DFT results

| formula | space group | functional | remark | highest-frequency Γ mode without LO–TO splitting [cm⁻¹] |
|---|---|---|---|---|
| rhombohedral Sb$_{2}$Se$_{2}$Te | R-3m | r2SCAN+rVV10 | without LO-TO splitting | 195 |